PBE0-D3(BJ)//ωB97X-D3(BJ) gives the dissociation of gaseous ReBr into Re and Br atoms (remark: not checked against measurements; includes a large, rough spin-orbit shift; a ground state's spin is unsure) a bond dissociation energy at 0 K of 2.89 eV.
PBE0-D3(BJ)//ωB97X-D3(BJ) predicts that the splitting of a free TeO<sub>2</sub>Br molecule into neutral TeO<sub>2</sub> and Br fragments (remark: not checked against measurements) has a bond dissociation energy at 0 K of 1.00 eV.
ωB97M-V//ωB97X-D3(BJ) predicts that the splitting of a free GeF<sub>4</sub>(OH<sub>2</sub>) molecule into neutral GeF<sub>3</sub>(OH<sub>2</sub>) and F fragments (remark: not checked against measurements) has a bond dissociation energy at 0 K of 5.14 eV.
r²SCAN-D4//ωB97X-D3(BJ) predicts that the gas-phase dissociation SiF(OMe)2 → SiF(OMe) + OCH3 (remark: not checked against measurements) has a bond dissociation energy at 0 K of 2.89 eV.
ωB97M-V//ωB97X-D3(BJ) predicts that the gas-phase dissociation HfMe(NMe2) → Hf(NMe2) + CH3 (remark: not checked against measurements; the spin-orbit correction may lower a closed shell slightly too much) has a bond dissociation energy at 0 K of 3.03 eV.
r²SCAN-D4//ωB97X-D3(BJ) gives the gas-phase dissociation V(OMe)2 → V(OMe) + OCH3 (remark: not checked against measurements) a bond dissociation energy at 0 K of 4.63 eV.
r²SCAN-D4//ωB97X-D3(BJ) predicts that the gas-phase dissociation AlCl2(dmae) → AlCl2 + dmae (dmae: 2-dimethylaminoethoxo) (remark: not checked against measurements) has a bond dissociation energy at 0 K of 5.66 eV.
CCSD(T)//ωB97X-D3(BJ) gives the gas-phase dissociation AsMe2 → AsMe + CH3 (remark: not checked against measurements) a bond dissociation energy at 0 K of 2.48 eV.